Crystal, Symmetry, Case, Theory, Theoretical band-gap energy [eV]
LaRhSiP, "P4/nmm, no. 129", -, HSE06, 0.0
SiCl4, "I-43m, no. 217", at p = 1 GPa, rVV10, 5.1
Sc2ZnSb4, "P-4m2, no. 115", under biaxial strain of -1.6% in the (001) plane, vdW-DF2, 0.0
Pt2CuAgGa4, "Pm, no. 6", -, HSE06, 0.0